According to DFT-r2SCAN, the (111) facet of C1 Cr2 [Pbcn] (outermost layer Cr, subsurface Cr and Cr) has a surface formation energy of 2.31 J m⁻².